Calculated properties

When the reaction Si-N + HBr → Si-Br + H-N of one molecule with one Si-N bond in amorphous-phase Hf₂Si₂O₅N₂ (one 1.69 Å Si-N bond singled out for a low TS, attacked Si center bearing 3 O and 1 N, outgoing N attached to 1 Si and 3 Hf with its other bonds 95°, 97° and 138° from the one that breaks) is calculated with PBE0-D3(BJ) on r²SCAN+rVV10 geometries (remark: the same calculation in r2SCAN+rVV10 missed its lab check on reaction energies; a learned potential made the glass; the search is unsure in glasses with a metal; the molecule splits at another bond first; the attacked bond doesn't fully break), the reaction energy relative to the gas-phase molecule and the pristine glass (negative = exothermic) is -0.06 eV.
When initially bare ZrN(100), after replacing 4.8 N per nm² by 2 O each (0.84 nm² cell) is calculated with r²SCAN+rVV10 (remark: a rebuilt layer, which a real surface needn't reach), the mean net atomic charge (Bader) of added O with 2 Zr neighbors is -1.25 e and the d(O-Zr), mean for added O bonded to 2 Zr is 1.988 angstrom.
We ran transition-state theory on HSE06-D3(BJ)//r²SCAN+rVV10 with a ωB97M-V cluster correction on the reaction O-GaMe2* + iPrOH → O-GaMe(OiPr)* + CH4 (co-reactant's ligand exchange; following O-H* + GaMe3 → O-GaMe2* + CH4; the grafted Ga is bonded to one O and one OH of the surface) on α-cristobalite SiO₂(101) with a single-silanol surface concentration of 4.9 × 10¹⁴ cm⁻² (cell area 1.63 nm²) (remark: r2SCAN+rVV10 missed its lab check on barriers) and found that its log_10 k(100 °C) for barrier crossing by the adsorbed reactant (k in s⁻¹) is -3.5, its log_10 k(200 °C) for barrier crossing by the adsorbed reactant (k in s⁻¹) is 0.0, its log_10 k(300 °C) for barrier crossing by the adsorbed reactant (k in s⁻¹) is 2.3 and its log_10 k(400 °C) for barrier crossing by the adsorbed reactant (k in s⁻¹) is 3.9.
We ran LAK on r²SCAN geometries on an H atom (neighbours In at 1.99 Å (which has 4 O), In at 2.02 Å (5 O), In at 2.17 Å (5 O); nearest O at 2.43 and 2.66 Å; H at 2.12 Å) at an O vacancy holding two H (charge 0; as two H on metals; the missing O was bonded to 4 In; nearest metals In at 2.0 Å, In at 2.2 Å, In at 2.3 Å, In at 2.4 Å and In at 3.3 Å) in In₂O₃ with an amorphous structure (remark: such values missed their lab check, which had only other elements; a learned potential made the glass) and found that its nuclear quadrupole coupling constant C_Q of ²H is -0.021 MHz and its asymmetry η_Q of the quadrupole coupling tensor is 0.86.